First-principles data

- monoclinic Mn2FeNi6 in C2/m: SevenNet-0 (machine-learned potential) shear modulus (Hill average) 50.38 GPa, Young's modulus (Hill average) 136.1 GPa, Poisson's ratio (Hill average) 0.350, longitudinal speed of sound in a polycrystal 5.094 km/s, transverse speed of sound in a polycrystal 2.445 km/s, elastic Debye temperature 364.3 K
- hexagonal CoNiPt2 in P-6m2: MACE-MPA-0 (machine-learned potential) shear modulus (Hill average) 80.14 GPa, Young's modulus (Hill average) 214.2 GPa, elastic constant C11 361.4 GPa, elastic constant C12 186.7 GPa, elastic constant C13 141.6 GPa, elastic constant C33 318.5 GPa